Computed values

Compound, Symmetry, System, Functional, Remark, Result
C6H4Ag2N4, No. 14, n-type carriers, r2SCAN+SOC, -, "S (900 K, doping 1e+18 cm⁻³) -700 uV/K; S (900 K, doping 1e+19 cm⁻³) -502 uV/K; S (900 K, doping 1e+20 cm⁻³) -304 uV/K; S (900 K, doping 1e+21 cm⁻³) -118 uV/K"
PdTiSi, No. 62, valence-band holes, r2SCAN+SOC, "The undoped crystal's own electrons and holes change the coefficient by 10 μV/K or more up to 10²¹ per cm³ at 300 K, up to 10²¹ at 600 K and up to 10²¹ at 900 K, and the second set's often at heavier doping and lower temperature too. Those values hang on the overlap, and on giving electrons and holes the same relaxation time. HSE06 gives these bands no gap", "S (900 K, doping 1e+18 cm⁻³) 12 uV/K; S (900 K, doping 1e+19 cm⁻³) 13 uV/K; S (900 K, doping 1e+20 cm⁻³) 17 uV/K; S (900 K, doping 1e+21 cm⁻³) 50 uV/K"
magnesium tungstate (MgWO4), No. 13, n-type carriers, HSE06+SOC, -, "S (900 K, doping 1e+18 cm⁻³) -782 uV/K; S (900 K, doping 1e+19 cm⁻³) -583 uV/K; S (900 K, doping 1e+20 cm⁻³) -386 uV/K; S (900 K, doping 1e+21 cm⁻³) -192 uV/K"
Cs2NaHoCl6, Fm-3m, electrons, HSE06, -, "S (900 K, doping 1e+18 cm⁻³) -786 uV/K; S (900 K, doping 1e+19 cm⁻³) -587 uV/K; S (900 K, doping 1e+20 cm⁻³) -390 uV/K; S (900 K, doping 1e+21 cm⁻³) -198 uV/K"
Pt2BaS4, No. 11, valence-band holes, r2SCAN+SOC, "The undoped crystal's own electrons and holes change the coefficient by 10 μV/K or more up to 10¹⁸ per cm³ at 900 K, and the second set's often at heavier doping and lower temperature too. Those values hang on the gap, and on giving electrons and holes the same relaxation time. r2SCAN usually makes a gap too narrow. HSE06 gives these bands a gap of 2.12 eV", "S (900 K, doping 1e+18 cm⁻³) 757 uV/K; S (900 K, doping 1e+19 cm⁻³) 579 uV/K; S (900 K, doping 1e+20 cm⁻³) 381 uV/K; S (900 K, doping 1e+21 cm⁻³) 183 uV/K"
PdPrKO3, No. 12, n-type carriers, HSE06, -, "S (900 K, doping 1e+18 cm⁻³) -711 uV/K; S (900 K, doping 1e+19 cm⁻³) -512 uV/K; S (900 K, doping 1e+20 cm⁻³) -314 uV/K; S (900 K, doping 1e+21 cm⁻³) -120 uV/K"
C18H15AgN4O4, No. 2, n-type carriers, r2SCAN+SOC, "The electrons are so heavy that they may hop rather than move in bands, which the calculation assumes", "S (900 K, doping 1e+18 cm⁻³) -787 uV/K; S (900 K, doping 1e+19 cm⁻³) -589 uV/K; S (900 K, doping 1e+20 cm⁻³) -390 uV/K; S (900 K, doping 1e+21 cm⁻³) -189 uV/K"
MnP4, Cc, electrons, HSE06+SOC, -, "S (900 K, doping 1e+18 cm⁻³) -770 uV/K; S (900 K, doping 1e+19 cm⁻³) -572 uV/K; S (900 K, doping 1e+20 cm⁻³) -373 uV/K; S (900 K, doping 1e+21 cm⁻³) -176 uV/K"
Al7S10, No. 155, valence-band holes, r2SCAN+SOC, -, "S (900 K, doping 1e+18 cm⁻³) 772 uV/K; S (900 K, doping 1e+19 cm⁻³) 574 uV/K; S (900 K, doping 1e+20 cm⁻³) 375 uV/K; S (900 K, doping 1e+21 cm⁻³) 176 uV/K"
monazite-type strontium selenate, -, n-type carriers, HSE06+SOC, -, "S (900 K, doping 1e+18 cm⁻³) -551 uV/K; S (900 K, doping 1e+19 cm⁻³) -355 uV/K; S (900 K, doping 1e+20 cm⁻³) -170 uV/K"
ordered Mg0.125Zn0.875O, No. 8, valence-band holes, HSE06+SOC, -, "S (900 K, doping 1e+18 cm⁻³) 808 uV/K; S (900 K, doping 1e+19 cm⁻³) 610 uV/K; S (900 K, doping 1e+20 cm⁻³) 412 uV/K; S (900 K, doping 1e+21 cm⁻³) 221 uV/K"
SnBa, No. 63, n-type carriers, HSE06+SOC, -, "S (900 K, doping 1e+18 cm⁻³) -12 uV/K; S (900 K, doping 1e+19 cm⁻³) -12 uV/K; S (900 K, doping 1e+20 cm⁻³) -16 uV/K; S (900 K, doping 1e+21 cm⁻³) -45 uV/K"
Ag3Sc(PO4)2, C2/m, electrons, HSE06+SOC, -, "S (900 K, doping 1e+18 cm⁻³) -578 uV/K; S (900 K, doping 1e+19 cm⁻³) -381 uV/K; S (900 K, doping 1e+20 cm⁻³) -193 uV/K; S (900 K, doping 1e+21 cm⁻³) -59 uV/K"
anorpiment (arsenic trisulfide), -, n-type carriers, r2SCAN+SOC, -, "S (900 K, doping 1e+18 cm⁻³) -715 uV/K; S (900 K, doping 1e+19 cm⁻³) -517 uV/K; S (900 K, doping 1e+20 cm⁻³) -320 uV/K; S (900 K, doping 1e+21 cm⁻³) -133 uV/K"
LaLiGe2, No. 62, valence-band holes, r2SCAN+SOC, "The undoped crystal's own electrons and holes change the coefficient by 10 μV/K or more up to 10²¹ per cm³ at 300 K, up to 10²¹ at 600 K and up to 10²¹ at 900 K, and the second set's often at heavier doping and lower temperature too. Those values, of which some even have their sign reversed, hang on the overlap, and on giving electrons and holes the same relaxation time. r2SCAN can close a real gap. HSE06 gives these bands no gap", "S (900 K, doping 1e+18 cm⁻³) -5 uV/K; S (900 K, doping 1e+19 cm⁻³) -5 uV/K; S (900 K, doping 1e+20 cm⁻³) -5 uV/K; S (900 K, doping 1e+21 cm⁻³) -4 uV/K"
ordered BaSe0.8S0.2, No. 71, n-type carriers, HSE06+SOC, -, "S (900 K, doping 1e+18 cm⁻³) -638 uV/K; S (900 K, doping 1e+19 cm⁻³) -441 uV/K; S (900 K, doping 1e+20 cm⁻³) -248 uV/K; S (900 K, doping 1e+21 cm⁻³) -89 uV/K"
C8H6CdCl2N4, Cmcm, holes, r2SCAN+SOC, -, "S (900 K, doping 1e+18 cm⁻³) 779 uV/K; S (900 K, doping 1e+19 cm⁻³) 580 uV/K; S (900 K, doping 1e+20 cm⁻³) 382 uV/K; S (900 K, doping 1e+21 cm⁻³) 185 uV/K"
Rb3SiF7, No. 127, valence-band holes, HSE06+SOC, "The holes are so heavy that they may hop rather than move in bands, which the calculation assumes", "S (900 K, doping 1e+18 cm⁻³) 884 uV/K; S (900 K, doping 1e+19 cm⁻³) 686 uV/K; S (900 K, doping 1e+20 cm⁻³) 487 uV/K; S (900 K, doping 1e+21 cm⁻³) 286 uV/K"
tin(IV) fluoride (SnF4), No. 139, n-type carriers, HSE06+SOC, -, "S (900 K, doping 1e+18 cm⁻³) -563 uV/K; S (900 K, doping 1e+19 cm⁻³) -366 uV/K; S (900 K, doping 1e+20 cm⁻³) -180 uV/K"
Sn3Ba2O8, No. 12, valence-band holes, r2SCAN+SOC, -, "S (900 K, doping 1e+18 cm⁻³) 779 uV/K; S (900 K, doping 1e+19 cm⁻³) 580 uV/K; S (900 K, doping 1e+20 cm⁻³) 383 uV/K; S (900 K, doping 1e+21 cm⁻³) 190 uV/K"
MoNa3O3F3, No. 146, valence-band holes, r2SCAN+SOC, "The holes are so heavy that they may hop rather than move in bands, which the calculation assumes", "S (900 K, doping 1e+18 cm⁻³) 868 uV/K; S (900 K, doping 1e+19 cm⁻³) 669 uV/K; S (900 K, doping 1e+20 cm⁻³) 471 uV/K; S (900 K, doping 1e+21 cm⁻³) 270 uV/K"
Nb3TeI7, No. 156, n-type carriers, r2SCAN+SOC, "The undoped crystal's own electrons and holes change the coefficient by 10 μV/K or more up to 10¹⁸ per cm³ at 600 K and up to 10¹⁹ at 900 K, and the second set's often at heavier doping and lower temperature too. Those values hang on the gap, and on giving electrons and holes the same relaxation time. r2SCAN usually makes a gap too narrow. HSE06 gives these bands a gap of 1.08 eV", "S (900 K, doping 1e+18 cm⁻³) -244 uV/K; S (900 K, doping 1e+19 cm⁻³) -292 uV/K; S (900 K, doping 1e+20 cm⁻³) -284 uV/K; S (900 K, doping 1e+21 cm⁻³) -98 uV/K"
Hg2MgSe3, No. 44, valence-band holes, HSE06+SOC, -, "S (900 K, doping 1e+18 cm⁻³) 609 uV/K; S (900 K, doping 1e+19 cm⁻³) 480 uV/K; S (900 K, doping 1e+20 cm⁻³) 290 uV/K; S (900 K, doping 1e+21 cm⁻³) 128 uV/K"
AlMg2AgSe4, No. 121, n-type carriers, r2SCAN+SOC, -, "S (900 K, doping 1e+18 cm⁻³) -431 uV/K; S (900 K, doping 1e+19 cm⁻³) -239 uV/K; S (900 K, doping 1e+20 cm⁻³) -88 uV/K"
Rb3Er(PO4)2, P-3m1, electrons, HSE06, -, "S (900 K, doping 1e+18 cm⁻³) -535 uV/K; S (900 K, doping 1e+19 cm⁻³) -339 uV/K; S (900 K, doping 1e+20 cm⁻³) -157 uV/K"
germanium disulfide (GeS2), No. 122, n-type carriers, HSE06+SOC, -, "S (900 K, doping 1e+18 cm⁻³) -756 uV/K; S (900 K, doping 1e+19 cm⁻³) -557 uV/K; S (900 K, doping 1e+20 cm⁻³) -362 uV/K; S (900 K, doping 1e+21 cm⁻³) -188 uV/K"
monoclinic indium monoselenide, -, n-type carriers, r2SCAN+SOC, -, "S (900 K, doping 1e+18 cm⁻³) -628 uV/K; S (900 K, doping 1e+19 cm⁻³) -432 uV/K; S (900 K, doping 1e+20 cm⁻³) -252 uV/K; S (900 K, doping 1e+21 cm⁻³) -122 uV/K"
ilmenite-type VCuO3, No. 148, valence-band holes, HSE06+SOC, -, "S (900 K, doping 1e+18 cm⁻³) 479 uV/K; S (900 K, doping 1e+19 cm⁻³) 693 uV/K; S (900 K, doping 1e+20 cm⁻³) 502 uV/K; S (900 K, doping 1e+21 cm⁻³) 303 uV/K"
Al2CaC2, No. 164, n-type carriers, HSE06+SOC, -, "S (900 K, doping 1e+18 cm⁻³) -657 uV/K; S (900 K, doping 1e+19 cm⁻³) -459 uV/K; S (900 K, doping 1e+20 cm⁻³) -264 uV/K; S (900 K, doping 1e+21 cm⁻³) -96 uV/K"
ZrSe2S, No. 11, valence-band holes, r2SCAN+SOC, "The undoped crystal's own electrons and holes change the coefficient by 10 μV/K or more up to 10¹⁸ per cm³ at 600 K and up to 10¹⁹ at 900 K, and the second set's often at heavier doping and lower temperature too. Those values, of which some even have their sign reversed, hang on the gap, and on giving electrons and holes the same relaxation time. r2SCAN usually makes a gap too narrow. HSE06 gives these bands a gap of 1.25 eV", "S (900 K, doping 1e+18 cm⁻³) -348 uV/K; S (900 K, doping 1e+19 cm⁻³) 196 uV/K; S (900 K, doping 1e+20 cm⁻³) 378 uV/K; S (900 K, doping 1e+21 cm⁻³) 190 uV/K"
Al2HgSe4, No. 227, valence-band holes, r2SCAN+SOC, "The undoped crystal's own electrons and holes change the coefficient by 10 μV/K or more up to 10¹⁸ per cm³ at 900 K, and the second set's often at heavier doping and lower temperature too. Those values hang on the gap, and on giving electrons and holes the same relaxation time. r2SCAN usually makes a gap too narrow. HSE06 gives these bands a gap of 1.27 eV", "S (900 K, doping 1e+18 cm⁻³) 437 uV/K; S (900 K, doping 1e+19 cm⁻³) 536 uV/K; S (900 K, doping 1e+20 cm⁻³) 343 uV/K; S (900 K, doping 1e+21 cm⁻³) 151 uV/K"
rubidium tetrachlorogallate (RbGaCl4), No. 62, n-type carriers, r2SCAN+SOC, -, "S (900 K, doping 1e+18 cm⁻³) -603 uV/K; S (900 K, doping 1e+19 cm⁻³) -406 uV/K; S (900 K, doping 1e+20 cm⁻³) -222 uV/K; S (900 K, doping 1e+21 cm⁻³) -81 uV/K"